rSCAN gives tetragonal CdLiCsS2 (I-4m2, tetragonal) a calculated Eg^dir of 2.625 eV.